First-principles data

We ran HSE on the Rh_Zn defect in indium gallium zinc oxide (ZnInGaO4) in R3m and found that its nearest-neighbour Rh–O distance, charge state 0 is 2.08 angstrom and its Rh dopant offset from the lattice site at q = 0 is 0.28 angstrom. We ran rev-vdW-DF2 on the HF(a) → F(a) + H(a) dissociation step on the Cu(111) facet and found that its breaking F-H bond distance at the TS is 1.49 angstrom, its rigid-slab imaginary frequency at the first-order saddle point, given as a positive number is 783 1/cm, its total net Bader charge of the adsorbed species in the TS geometry is -0.59 e and its ZPE correction to Ea,fwd is -0.13 eV. We ran TASK on r2SCAN geometries on heavily nitrogen-doped 3C-SiC (F-43m, doping concentration 3.0×10²¹ cm⁻³, 6.25% C-site substitution) (neutral dopants in a periodic supercell, undoped r2SCAN lattice parameters, without SOC) (remark: not checked against measurements) and found that its EF − EC (rigid-band approximation, undoped host at the same electron concentration) is 1.031 eV and its density of states at the Fermi energy for a rigid-band model of the pristine host with equal electron density is 5.2e+21 per eV per cm³. We ran HSE on the Cu_C defect in diamond (carbon) (lowest-energy structure taken separately for each charge) and found that its acceptor ionization energy (0/-) is 2.72 eV, its pressure derivative of the (0/-1) level position above the valence-band maximum is 2 meV/GPa and its pressure derivative of the (0/-1) level depth below the conduction-band minimum is 3 meV/GPa. When the reaction MoCp(CO)2(NO)* → MoCp(CO)2* + NO* on Mo(321) is calculated with harmonic transition-state theory on optB88-vdW//rev-vdW-DF2 (remark: the same calculation in rev-vdW-DF2 missed its lab check on barriers; it probably has a faster way to split; only an estimate, as no saddle converged), the log10 k_fwd (s⁻¹) at 200 °C is 7.9, the log10 k_fwd (s⁻¹) at 300 °C is 9.0, the log10 k_fwd (s⁻¹) at 400 °C is 9.8, the log10(k_rev/s⁻¹) at 300 °C, per site at unit coverages is 7.2 and the log₁₀ of the surface reaction probability per collision from the gas phase at 300 °C is 0.0. When the Pb_Si defect in β-silicon nitride in P63/m (spin state with total moment 0 μB for defect charge 0 and 1 μB for defect charge -1) is calculated with HISS (remark: one charge is never the lowest (negative U)), the mass-weighted lattice relaxation ΔQ between the 0 and -1 charge states is 1.61 amu^½ Å and the largest atomic displacement between the 0 and -1 charge states is 0.17 angstrom. We ran LAK on r2SCAN geometries on an In atom (bonded to 6 O; 2.74 Å from the defect) at interstitial H (charge -1; as a hydroxyl; nearest metals In at 2.6 Å, In at 2.7 Å, In at 2.9 Å, In at 2.9 Å and Ga at 3.2 Å) in amorphous In-Ga-Zn oxide (In:Ga:Zn = 3:2:1) (remark: such values missed their lab check, which had only other elements; a learned potential made the glass; it may ionize in a larger cell; metals trap two of the electrons, and in HSE06 such forms are almost never as stable as charge +1; the sign means little, as η is near 1) and found that its QCC C_Q for In-115 is 81 MHz. We ran r2SCAN on r2SCAN+rVV10 geometries on the reaction Zr-O + HF → Zr-F + H-O of one molecule with one Zr-O bond in amorphous Zr2Al2O7 network (at one 2.22 Å bond selected for low product energy, attacked Zr coordinated by 7 O, leaving O by 3 Zr, Zr–O–Zr angles of 87° and 104° to the breaking bond) (remark: the same calculation in r2SCAN+rVV10 missed its lab check on reaction energies; a learned potential made the glass; other bonds change too; the search is unsure in glasses with a metal; the molecule splits at another bond first) and found that its E(product) − E(empty glass) − E(free molecule) is -1.32 eV. When wurtzite AlN with Sr on 12.5% of the cation sites and Ti on 12.5% of the cation sites (stress-free, one quasi-random Al36Sr6Ti6N48 cell) is calculated with r²SCAN (remark: the same calculation in r2SCAN+rVV10 missed its lab check), the thickness-mode electromechanical coupling coefficient kt² is 4.7 %. When Gd-doped layered hexagonal AlN (25% of cation sites, layers held flat) (no applied stress, one SQS realization with cell contents Al36Gd12N48) is calculated with r2SCAN+rVV10, the effective coordination number of Al is 4.0, the average bond length lav of Al is 1.954 angstrom, the effective coordination number of Gd is 4.7, the average bond length lav of Gd is 2.267 angstrom, the effective coordination number of N is 3.7 and the average bond length lav of N is 1.989 angstrom. When gaseous MoO(NH2) (name: amidooxomolybdenum) is calculated with ωB97M-V//ωB97X-D3(BJ) (remark: not checked against measurements), the vertical ionization energy is 7.66 eV, the adiabatic ionization energy is 7.54 eV, the vertical electron affinity EA_v is 0.86 eV, the adiabatic electron affinity (AEA) is 0.94 eV and the negative-ion vertical detachment energy is 0.94 eV. When the H_i–H_i center in beta-gallium(III) oxide (charge 0, Cs symmetry, local vibrational mode: the 4th highest of 4, mainly a rattling of the whole H2 molecule) is calculated with r²SCAN (remark: the structure may be metastable in r2SCAN; may lie within the host's longitudinal optical band), the vibrational frequency in the harmonic approximation is 854 1/cm. We ran r2SCAN on r2SCAN+rVV10 geometries on a Cl atom (in AlCl2; bonded to Al; accepting an H bond from O; one of 2 alike) of the adsorbed product of the step O-H* + AlCl3 → O-AlCl2* + HCl on surface-hydroxylated (0001) α-Al2O3 (areal density of bridging OH = 15.3 nm⁻²) (coverage 0.73 × 10¹⁴ cm⁻²) (remark: the product may have lower forms) and found that its ground-state QTAIM charge of Cl is -0.81 e, its Cl Bader charge (core-hole state, incl. hole charge) is 0.01 e, its increase in the adsorbate's Bader electron population with the core hole (an overestimate of the charge transfer) is 0.15 and its range (max − min) of Cl 2p3/2 shifts over like atoms in the initial-state approximation is 0.13 eV. We ran HSE on interstitial H near the interface of amorphous SiO2 on amorphous InGaZnO4 (model 2) (on the a-SiO2 side, 0.4 Å from interface 2, bonds: 1 O at charge +1, 1 Zn at charge -1) (remark: one site in one model; a metastable level; the H stays a proton, with its electrons on the stack's own atoms; its depth differs with its charge; this method missed its lab check) and found that its (0/-1) charge transition level above the a-InGaZnO4 VBM is 2.14 eV, its trap depth below the conduction band of amorphous InGaZnO4, 0/-1 transition is 0.48 eV, its (0/-1) charge transition level above the a-SiO2 VBM is 2.89 eV and its trap depth below the conduction band of amorphous SiO2, 0/-1 transition is 4.58 eV. We ran rev-vdW-DF2 on atomic Cl on the Si-terminated CoSi2(111) surface (2.0 Cl atoms/nm², most stable site) (remark: this method missed its lab check on pure metals; the thin clean slab is slightly more stable with its upper planes slid) and found that its adsorption energy (Cl taken from gaseous HCl minus ½ H2, negative if exothermic) is -0.95 eV. When an O atom (bonded to 3 In at 2.08 to 2.10 Å) in amorphous In-Ga mixed oxide with a molar In-to-Ga ratio of 3:1 (quenched, defect-free, sample ID 4) is calculated with HSE06 on r2SCAN geometries (remark: such values missed their lab check; a learned potential made the glass), the oxygen-17 quadrupolar coupling C_Q is 6.38 MHz. When CH2OH adsorbed on Ru(0001) precovered with 1.9 (EtCp) per nm² (1.59 nm² cell) is calculated with r2SCAN+rVV10//rev-vdW-DF2 (remark: the same calculation in rev-vdW-DF2 missed its lab check on clean surfaces; the clean surface's cell may differ in width), the change in adsorbate binding energy from the clean surface (positive = weakened, negative = strengthened) is 0.14 eV. We ran r²SCAN on an O atom (bonded to 3 In and 1 Ga; 3.42 Å from the defect) at an O vacancy holding one H (charge +1; as H on metal; the missing O was bonded to 2 In and 1 Ga; nearest metals Ga at 1.6 Å, In at 2.2 Å, In at 2.6 Å, In at 3.2 Å and In at 3.6 Å) in a-In–Ga–Zn–O with cation ratio In:Ga:Zn = 3:1:1 (remark: not checked against measurements; a learned potential made the glass; without the cell's charged background, about 0.2 eV higher per unit of positive charge; with the core hole its sign may differ) and found that its O 1s binding energy shift in the initial-state approximation, relative to the O mean in the pristine film is 0.33 eV and its initial-state O 1s core-level binding energy shift relative to the same atom in the defect-free structure is -0.23 eV. When a C atom (bonded to H and 2 C, and to Ir of the surface; one of 2 alike) of intact adsorbed Pt(MeCp)Me3 on clean (111) surface of iridium (coverage 0.98 × 10¹⁴ cm⁻²) is calculated with RPBE ΔSCF on r2SCAN+rVV10 geometries (remark: not checked against measurements), the core-level C 1s binding-energy shift (relative to C bonded to H, 2 C and Pt in gaseous Pt(MeCp)Me3, 1.41, 1.43 and 2.33 Å from its heavy neighbours, after adding the adsorbate-free surface's work function) is -0.89 eV. We ran rev-vdW-DF2//r2SCAN+rVV10 on the reaction Ge2H6(g) + H* → GeH3* + GeH4(g) (exchange with a surface group; the two bonds swap partners) at a surface Si atom on H/Si(001)-(2×1) with one subsurface P atom under the active site (in-plane supercell area 2.36 nm²) (remark: not checked against measurements; a lower path may exist; its electronic state is in doubt) and found that its barrier height referenced to the adsorbed state is 1.85 eV, its transition-state energy relative to the separated reactants is 1.52 eV, its Eb,rev referenced to the adsorbed products is 1.89 eV and its overall reaction barrier, maximum energy rise from any state to a subsequent state, including product desorption is 1.85 eV. We ran r2SCAN+rVV10 on 2,2,6,6-tetramethyl-3,5-heptanedione (enol) adsorbed on α-cristobalite SiO2(101) with 4.9 single silanols per nm² (coverage 0.61 per nm², intact) and found that its surface deformation energy is 0.24 eV, its deformation energy of the adsorbate is 0.03 eV, its interaction energy of adsorbate and substrate frozen in their adsorbed geometries is -1.43 eV and its nonlocal dispersion contribution to the adsorption energy is -0.53 eV. We ran r2SCAN-D4/SMD//B3LYP-D4 with no outer waters and a literature proton hydration energy on the reaction [TaF5(OH)]⁻(aq) ⇌ [TaOF5]²⁻(aq) + H⁺(aq) (remark: the same calculation in ωB97M-V/SMD missed its lab check; the method's mean absolute error on like measurements is 4.0 log units) and found that its negative base-10 logarithm of the acid dissociation constant at 25 °C is 9.5. We ran ωB97M-V//ωB97X-D3(BJ) on a ligand-transfer intermediate in the gas-phase reaction MoO2I2 + BH3 → MoH(O)2I + BH2I (singlet, whose only reacting bonds are the old Mo-I and the new Mo-H, off the path) (remark: not checked against measurements) and found that its ΔH_298 with respect to the isolated reactants is -113.3 kJ mol⁻¹. When interstitial C at the coincidence interface of B20 CoSi(001) with Ta-terminated WC-type TaN(0001) (area per solute 1.54 nm², supercell with 8:21 surface cells, rotation angle 0°, in-plane strains in TaN of -0.5% and -1.5%) is calculated with RPBE (remark: not checked against measurements; an idealized interface, with no sites tried inside the TaN; the interface was relaxed in a higher electronic state), the lowest segregation energy relative to an interstitial site in bulk CoSi (negative = favored) is -3.41 eV.